First-principles data

We ran r2SCAN on Sn<sub>2</sub>(BO<sub>3</sub>)Cl (space group P321, No. 150) and found that its electronic permittivity by r2SCAN is 4.48. When CuAl<sub>2</sub>Ge<sub>2</sub>As<sub>5</sub> (space group C2, No. 5) (gap: HSE06, wavelength: 589, thickness: 500) is calculated with r2SCAN+rVV10 with independent particles and HSE06's gap, at long wavelengths, the long-wave refractive index by independent particles is 3.52 and the long-wave birefringence by independent particles is 0.038.